[rev-vdW-DF2] Al2Ge4O11 (P-1, #2), uniaxial strain ∥ [010]: -0.5%: harmonic average of the effective mass of holes over crystal directions = 3.195 m₀, strain energy per atom = 0.142 meV atom⁻¹, applied uniaxial stress (σ > 0 for tension) = -0.479 GPa
[DFT (PBEsol)] ordered Cd0.75Zn0.25S (Pm, #6): harmonic average of the effective mass of holes over crystal directions = 0.355 m₀